Crystal & Space group & Case & Functional & Result \\
\hline
RhPtGe$_4$ & P4/mmm, No. 123 & (201) facet & r²SCAN & surface energy 0.9 J/m^2 \\
Mg$_3$CrGa$_{12}$As$_{16}$ & I-43m, No. 217 & - & r2SCAN+rVV10 & shear modulus 26 GPa; Young's modulus 69 GPa \\
Re$_2$P & Pnma, No. 62 & (100) facet & r²SCAN & workfunction 5.1 eV \\
BaSr2TiO5 & I4/mcm & no spin & r²SCAN & mass density 5.12 g/cm3; cohesive energy of the solid 5.95 eV atom⁻¹ \\